Calculated properties

H-covered Ru(0001) (θ = 1 ML, fcc sites), F atom (bonded to 3 Ru of the surface) of reacted XeF2 (split into Xe (with no bond to the surface), F (on Ru) and HF (with H from the slab, with no bond to the surface)), θ = 0.99 nm⁻² | r²SCAN+rVV10 (remark: other products may be lower) | smallest r(F–Ru) to a substrate atom 2.23 angstrom | longest adsorbate–surface F–Ru bond 2.24 angstrom | perpendicular height above the outermost heavy atom of the adsorbate-free substrate 1.6 angstrom